{"formula": "WMo2VS8", "sg": "Imm2", "case": "neutral S vacancy (site 2 of 4), 24-atom cell", "xc": "DFT (LDA)", "N(E) within ~0.4 eV of E_F [states/eV per atom]": 0.258, "M_tot per cell [μ_B]": 0.002, "maximum local spin moment [μ_B]": 0.001}
{"formula": "Fe3Co2Ni", "sg": "P4/mmm", "case": "(110) surface, 8.1 Å film", "xc": "DFT-PBE", "calculated bandgap energy [eV]": 0.00}
{"formula": "ordered Zr0.5Ti0.5O2(100) surface", "sg": "No. 119", "case": "7.7 Å film", "xc": "rigid-ion Morse (force field)", "surface formation energy [J/m²]": 1.76}
{"formula": "Sb3GaSe4Te2", "case": "Te_Sb× (next to 6 Se) in a sheet, 20-atom cell", "xc": "DFT-PBE", "remark": "doubtful", "work function [eV]": 4.39}
{"formula": "ordered Zr0.25Ti0.75N(110) surface", "sg": "No. 123", "case": "10.8 Å film", "xc": "DFT-PBE", "remark": "doubtful: it includes the strain energy of another functional's geometry", "surface formation energy [J/m²]": 1.18}
{"formula": "TiSiC2", "sg": "No. 160", "case": "Si_C× (next to 1 Si and 3 Ti), under -1% of biaxial strain in the (0001) plane (on the ordered crystal's own axes), 64-atom cell", "xc": "hybrid DFT (HSE06)", "calculated widest band gap in the vicinity of the Fermi level [eV]": 1.622, "calculated energy separation between the highest filled and lowest empty states [eV]": 1.622}
{"formula": "MoWTeS3", "case": "two-dimensional crystal", "xc": "DFT-PBE", "mixing enthalpy ΔH_mix with respect to WMoTe4 and WMoS4 in the same 2D structure [meV/atom]": -36.39}
{"formula": "SbI3", "sg": "P-31m", "case": "neutral I vacancy, 24-atom cell, I-rich", "xc": "PBE+D3(BJ)", "E_f [eV]": 2.17}
{"formula": "AlCuNi", "sg": "No. 156", "xc": "DFT-PBEsol", "remark": "doubtful: it includes the strain energy of another functional's geometry", "ΔH_f [eV atom⁻¹]": -0.13}
{"formula": "w-boron nitride", "case": "P_N, 1 in 18", "xc": "MACE-MPA-0 (machine-learned potential)", "ΔE_sub [eV]": 8.14}
{"formula": "Cu4Co(100) surface", "sg": "No. 12", "case": "3.7 Å film", "xc": "MACE-MPA-0 (machine-learned potential)", "surface formation energy [J/m²]": 1.63}
{"formula": "Mo2W2TaN5", "sg": "No. 156", "case": "V_W× (site 1 of 2), 40-atom cell", "xc": "DFT (LDA)", "N(E) within ~0.4 eV of E_F [states/eV per atom]": 0.400}